Simulation summary

Crystal	Space group	Theory	Result
Ir-Cu-In compound IrCuIn<sub>4</sub>	P4/mmm	HSE06	bulk elastic modulus 88 GPa
Ba-La-Cd compound BaLa<sub>2</sub>Cd	P4mm	HSE06	N(E) within ~0.2 eV of E<sub>F</sub> 1.172 states/eV per atom; modulus of rigidity (Hill average) 12.92 GPa; VRH Young's modulus 31.96 GPa; C<sub>11</sub> 39.18 GPa; C<sub>12</sub> 8.88 GPa; C<sub>13</sub> 14.83 GPa